We ran HSE on a C atom (bonded to 1 C at 1.65 Å and 3 Si at 1.91 to 1.95 Å; bonded to the added C; 5.5 Å into the 4H-SiC from the interface) at C on Si's site (charge 0; 6.8 Å into the 4H-SiC from the interface) in a stack of nitrided 4H-SiC(11-20)/SiO2 stack (remark: one small model of the interface) and found that its C IAO charge (ground state) is -0.76 e.